Calculated properties

Calculations on orthorhombic ZrPd2Ge in Cmcm with DFT (r2SCAN) yield a calculated band gap of 0.0 eV.
Calculations on tetragonal Ir9CoV2 in P4/mmm with hybrid DFT (HSE06) yield a calculated band gap of 0.0 eV.